amorphous Co80Si20, melt-quenched, begun with parallel moments by r2SCAN on PBEsol geometries (remark: this functional tends to overestimate metals' moments; a learned potential made the glass) => mean size of an atom's magnetic moment 1.23 μB, largest size of an atom's magnetic moment 1.99 μB
intermetallic Os2Al3 (space group I4/mmm), disorder due to antisite defects, long-range order parameter 0.00, where 1 is ordered and 0 random, begun with parallel moments by DFT-PBEsol (remark: the lattice partly rebuilt itself on relaxing; a cell changed shape, which a film might not allow) => mean size of an atom's magnetic moment 0.00 μB, largest size of an atom's magnetic moment 0.00 μB